First-principles data

* NaLuO2 [I41/amd], +1.5% biaxial strain in the (001) plane: PET-OMat-S (machine-learned potential) volume 13 Å³/atom
* CaZn2PBi [Pmmm]: PBE volume 24 Å³/atom